| compound | space group | method | remark | mixing enthalpy with respect to R3̄ K₃YCl₆ and R3̄ Na₃YCl₆ [meV per atom] |
|---|---|---|---|---|
| YNaK₂Cl₆ | No. 148 | PET-MAD-S 1.6+D3(BJ) (machine-learned potential) | doubtful: the cell and its end members may not have kept one structure | -20.09 |